First-principles data

Cd4S3SeTe2Zn2 [No. 5]
functional: DFT-PBEsol
average electron effective mass: 0.08 m_0

CsHgNaS2 [No. 119]
functional: WC
average electron effective mass: 0.19 m_0

Pb4CdTe5 [I4/m]
functional: DFT-r2SCAN
remark: doubtful: the gap is so narrow that the bands may be inverted
average electron effective mass: 0.17 m_0

O2SSrZr [No. 99]
functional: rSCAN
average electron effective mass: 0.52 m_0